Simulation summary

We ran DFT-PBEsol on Ge1 Se4 Sn1 [P-42c] and found that its elastic Debye temperature is 146.4 K.

We ran vdW-DF3-opt1 on Hf3 In2 Ti3 [C222] and found that its energy of mixing from Ti3In and Hf3In in the I4/mmm structure is 21.83 meV/atom.